First-principles data

| compound | symmetry | method | result |
|---|---|---|---|
| ZnGa6Al | C2/m | r2SCAN | width of hyperbolic range 0.00 eV; mean interband ε2 from 800 to 2500 nm 72 |
| monoclinic Au2CuTe4 | C2/m, No. 12 | r2SCAN | elastic constant (C46) -0.4 GPa |
| rhombohedral Ag3Au8Sr | R3m, No. 160 | r2SCAN | mean interband ε2 from 800 to 2500 nm 42 |
| tetragonal AcKTe4 | P4/nbm, No. 125 | r²SCAN+rVV10 | nearest neighbours (Te–Te) 2.79 Å; nearest neighbours (Ac–Te) 3.42 Å; nearest neighbours (K–Te) 3.63 Å |